First-principles data

DFT (r2SCAN) predicts that S at the Σ5 (210)[001] symmetric tilt grain boundary in bcc W (one solute atom per 0.90 nm²) (remark: only its sign was checked against measurements) has a Rice-Wang strengthening energy per solute atom (positive = strengthening, negative = embrittling), solute left at its as-cleaved site of -2.46 eV and a W_sep(segregated) − W_sep(clean), as-cleaved solute position of -0.44 J/m2. RPBE gives Cu-for-W substitution at the CSL interface of tetragonal WSi₂(110) and TiN(111) (N-terminated) (solute coverage 1 atom per 0.71 nm², 4:9 coincidence cell, 0.2° rotation, TiN strained 1.2% and 0.4%) (remark: the same calculation in r2SCAN missed its lab check; an idealized interface, with no sites tried inside the TiN; the fracture surfaces are metastable) a ΔW_sep per solute atom (Rice-Wang), solute on the TiN fracture surface, negative for embrittlement of -1.15 eV. RPBE gives Ge at the coincidence interface of Cu(111) with Si-terminated 3C-SiC(111) (one solute atom per 0.72 nm², matched at 13:9 surface cells, rotated by 13.9°, SiC strained by -1.4% and -1.4%) (remark: the same calculation in r2SCAN missed its lab check; an idealized interface, with no sites tried inside the SiC; the conductor would break within itself first; includes a transfer of charge that parted faces wouldn't have) a ΔW_sep per solute atom (Rice-Wang), solute on the SiC fracture surface, negative for embrittlement of -1.15 eV. RPBE gives Ni substituting for Si at the (113) twin boundary in C54 TiSi2 (one solute atom per 0.72 nm², with a the shortest axis and c the longest) (remark: not checked against measurements; the fracture surfaces are metastable; may depend strongly on the coverage) a Rice-Wang change in work of separation per solute atom, solute at its most stable site on either fracture surface (negative if embrittling) of 0.46 eV.